DFT results

r2SCAN+rVV10//rev-vdW-DF2 run on the reaction CH3CH(CH3)OH* → CH3CH(CH3)O* + H* on Rh(111) precovered with 3.0 CH2CHCH2 per nm², 1.01 nm² cell (remark: the same calculation in rev-vdW-DF2 missed its lab check on clean surfaces' barriers; the slab's lower magnetic state isn't used) finished: activation energy (E_a) relative to the adsorbed reactant state = 0.66 eV